NbAs [#109], Pt_As, substituted fraction x = 1/18 | r2SCAN meta-GGA | calculated energy gap between occupied and unoccupied states: 0.000 eV
MgSc2Mn [P4/mmm] | r2SCAN meta-GGA | near-Fermi-level density of states (DOS, window half-width ≈ 0.2 eV): 0.965 states/eV per atom | average v_F: 2.571 10⁵ m/s | degree of spin polarisation around E_F: -42.29 % | largest single-site spin moment (m_max): 2.795 Bohr magnetons
ordered HfGa0.5Al1.5 [#166], Sc_Hf, substituted fraction x = 1/8 | HSE12 | near-Fermi-level density of states (DOS, window half-width ≈ 0.4 eV): 0.255 states/eV per atom
Cs2As3 [#69] | HSE06 hybrid DFT | calculated bandgap energy: 1.01 eV
MgZrN2 [I41/amd], (110) surface, 4.7 Å film | HISS | E_vac − E_CBM: 2.96 eV
CaLaZn [#107] | SevenNet-l3i5 (machine-learned potential) | formation energy per atom: -0.20 eV/atom
Sr2LaSc3Sn2O12 [#146] | DFT (PBEsol) | cell volume per atom: 13.0 Å³/atom
Na2Fe2OSe2 [#139] | PBEsol+DMFT | highest long-lived on-site d-electron moment in the paramagnetic (PM) phase: 3.504 Bohr magnetons | highest instantaneous on-site magnetic moment of the d electrons: 3.563 Bohr magnetons